{"formula": "MoO(C2H4)F3* on Mo(110)", "xc": "RPBE//rev-vdW-DF2", "remark": "the same calculation in rev-vdW-DF2 missed its lab check", "energy of formation from Mo(s), CH4(g), HF(g), H2O(g) and H2(g) [eV]": -0.88}